Calculated properties

crystal	symmetry	functional	remark	computed band gap [eV]
YMnVSi2	I-4m2	r2SCAN	doubtful	0.0